First-principles data

When monoclinic ordered CdSn0.75Ge0.25As2 (space group C2) is calculated with PET-MAD-S 1.6 (machine-learned potential), the energy of formation is -0.18 eV/atom. We ran DFT-r2SCAN on rhombohedral TlInZrBr6 (space group R3) (remark: doubtful: it includes the strain energy of another functional's geometry) and found that its energy of formation is -1.45 eV/atom. When monoclinic Hf4Zr2CN5 (space group C2/m) is calculated with DFT-PBEsol, the energy of formation is -1.78 eV/atom. We ran DFT-r2SCAN on monoclinic Ba3STeSe (space group P2/m) and found that its energy of formation is -2.28 eV/atom.